Calculated properties

[r2SCAN] TiPd (space group P4/nmm, no. 129), on the lattice of TiAg: mean nearest-neighbor separation = 2.742 angstrom, average Pd-site bond length (12 nearest neighbors) = 2.930 angstrom
[PBEsol] SrScZn4 (space group Pmmm, no. 47), on the lattice of CaScZn4: mean nearest-neighbor separation = 2.620 angstrom, average Sr-site bond length (14 nearest neighbors) = 3.117 angstrom
[HSE06] chalcopyrite cadmium tin phosphide (space group I-42d, no. 122), +2.25% shear strain between [001] and [100]: mean nearest-neighbor separation = 2.530 angstrom, shortest bond length from Cd to its first coordination sphere = 2.576 angstrom, longest Cd bond length in the first coordination shell = 2.587 angstrom
[r2SCAN] BaSrSc2Se6 (space group Cm, no. 8), on the lattice of BaSrSc2Te6: mean nearest-neighbor separation = 2.670 angstrom, mean first-shell distance at the Se site = 3.087 angstrom
[r2SCAN] HfFe5 (space group F-43m, no. 216), +3.6% uniaxial strain along [110], other dimensions held: mean nearest-neighbor separation = 2.558 angstrom, shortest bond length from Fe to its first coordination sphere = 2.417 angstrom, longest Fe bond length in the first coordination shell = 3.025 angstrom
[r2SCAN] Ba2ScAuO6 (space group Fm-3m, no. 225), on the lattice of Ba2YAuO6: mean nearest-neighbor separation = 2.241 angstrom, average Sc-site bond length (6 nearest neighbors) = 2.147 angstrom
[r2SCAN] rubidium orthovanadate (space group I-42m, no. 121), on the lattice of K3VO4: mean nearest-neighbor separation = 2.059 angstrom, average Rb-site bond length (4 nearest neighbors) = 2.649 angstrom
[r2SCAN] In2Ga3P3As2 (space group R3m, no. 160), +1.5% biaxial strain in the (11-20) plane, other dimensions held: mean nearest-neighbor separation = 2.454 angstrom, shortest bond length from As to its first coordination sphere = 2.467 angstrom, longest As bond length in the first coordination shell = 2.674 angstrom
[r2SCAN] MnIn (space group P6/mmm), +2% uniaxial strain along [11-20], other dimensions held: mean nearest-neighbor separation = 2.832 angstrom, shortest bond length from In to its first coordination sphere = 2.818 angstrom, longest In bond length in the first coordination shell = 3.272 angstrom
[r2SCAN] MgO (space group P42/mnm), -1.5% uniaxial strain along [110], other dimensions held: mean nearest-neighbor separation = 1.939 angstrom, shortest bond length from Mg to its first coordination sphere = 1.935 angstrom, longest Mg bond length in the first coordination shell = 1.984 angstrom
[r2SCAN] K2SrSnTe4 (space group I-42m, no. 121), +1.5% uniaxial strain along [100], other dimensions held: mean nearest-neighbor separation = 3.044 angstrom, shortest bond length from K to its first coordination sphere = 3.545 angstrom, longest K bond length in the first coordination shell = 4.356 angstrom
[r2SCAN] TaZrMo4 (space group F-43m, no. 216), on the lattice of HfZrMo4: mean nearest-neighbor separation = 2.827 angstrom, average Ta-site bond length (16 nearest neighbors) = 3.172 angstrom
[r2SCAN] CuAl7 (space group Fmmm, no. 69), on the lattice of AgAl7: mean nearest-neighbor separation = 2.796 angstrom, average Cu-site bond length (12 nearest neighbors) = 2.824 angstrom
[r2SCAN] Ca4PCl5 (space group C2/m, no. 12), +2% uniaxial strain along [100], other dimensions held: mean nearest-neighbor separation = 2.795 angstrom, shortest bond length from Ca to its first coordination sphere = 2.731 angstrom, longest Ca bond length in the first coordination shell = 2.929 angstrom
[r2SCAN] HfV2Al4 (space group I4/mmm, no. 139), on the lattice of HfV2Ga4: mean nearest-neighbor separation = 2.569 angstrom, average Al-site bond length (9 nearest neighbors) = 2.653 angstrom
[r2SCAN] PbSn3TeSe3 (space group Amm2, no. 38) (remark: doubtful: the cells may differ in a second way, such as a distortion that only some of them made, so their differences needn't come from the stated change): mean nearest-neighbor separation = 2.931 angstrom
[r2SCAN] SrMgTe2 (space group R-3m, no. 166), on the lattice of CaMgTe2: mean nearest-neighbor separation = 3.023 angstrom, average Sr-site bond length (6 nearest neighbors) = 3.224 angstrom
[HSE06] MgAl2TiO6 (space group R3, no. 146), -3.6% uniaxial strain along [0001], other dimensions held: mean nearest-neighbor separation = 1.867 angstrom, shortest bond length from Ti to its first coordination sphere = 1.886 angstrom, longest Ti bond length in the first coordination shell = 2.018 angstrom
[HSE06] BaMgAu2V2O8 (space group P-3, no. 147), on the lattice of BaMgAg2V2O8: mean nearest-neighbor separation = 1.893 angstrom, average Au-site bond length (4 nearest neighbors) = 2.340 angstrom
[r2SCAN] Pb4SiGe5 (space group Cm, no. 8), on the lattice of Sn4SiGe5: mean nearest-neighbor separation = 2.509 angstrom, average Pb-site bond length (4 nearest neighbors) = 2.748 angstrom
[r2SCAN] GaAlAsSb (space group Pmm2, no. 25), -2.4% biaxial strain in the (001) plane, other dimensions held: mean nearest-neighbor separation = 2.488 angstrom, shortest bond length from Sb to its first coordination sphere = 2.581 angstrom, longest Sb bond length in the first coordination shell = 2.599 angstrom
[HSE06] Li2GeSe3 (space group Imm2), +2% biaxial strain in the (001) plane, other dimensions held: mean nearest-neighbor separation = 2.413 angstrom, shortest bond length from Se to its first coordination sphere = 2.311 angstrom, longest Se bond length in the first coordination shell = 2.689 angstrom
[r2SCAN] YHfZn4 (space group P4/mmm, no. 123), on the lattice of YHfCu4: mean nearest-neighbor separation = 2.689 angstrom, mean first-shell distance at the Zn site = 2.752 angstrom
[HSE06] chalcopyrite ZnSnAs2 (space group I-42d), -2.4% uniaxial strain along [001], other dimensions held: mean nearest-neighbor separation = 2.497 angstrom, shortest bond length from As to its first coordination sphere = 2.463 angstrom, longest As bond length in the first coordination shell = 2.599 angstrom